We ran hybrid DFT (HSE06) on the ($\mathrm{S_{C}}$ + $\mathrm{F_{i}}$) complex in 4H-SiC (P6$_3$mc) (4H polytype, charge 0, spin 1/2, on the hexagonal site of C, about Cs symmetry, nucleus: F with 3 Si at 1.88 to 1.95 Å, part of the defect, 4.38 Å from the atom with the most spin) (remark: probably depends on the cell's size; in a test radical the isotropic part was over 25% off the all-electron value) and found that its principal value of A(¹⁹F) with the smallest magnitude is 1.05 MHz, its ¹⁹F principal hyperfine coupling constant (intermediate in magnitude) is 1.37 MHz, its largest-magnitude principal value of the ¹⁹F hyperfine tensor is 10.2 MHz and its core contribution to the ¹⁹F Fermi-contact hyperfine coupling is -1.60 MHz.
When Al on Ti's site next to F on O's site in tetragonal SrTiO3 (I4/mcm) (charge +1, spin 1/2, on the O site with 4 Sr and 2 Ti at a mean 2.49 Å, about C1 symmetry, nucleus: F with 1 Al at 2.00 Å, 1 Ti at 2.20 Å and 2 Sr at 2.64 to 2.72 Å, part of the defect, 2.64 Å from the atom with the most spin) is calculated with hybrid DFT (HSE06) (remark: some of the distortion may be the host's own; in a test radical the isotropic part was over 25% off the all-electron value), the principal value of A(¹⁹F) with the smallest magnitude is -14.8 MHz, the ¹⁹F principal hyperfine coupling constant (intermediate in magnitude) is -17.3 MHz, the largest-magnitude principal value of the ¹⁹F hyperfine tensor is -18.2 MHz and the core contribution to the ¹⁹F Fermi-contact hyperfine coupling is 1.36 MHz.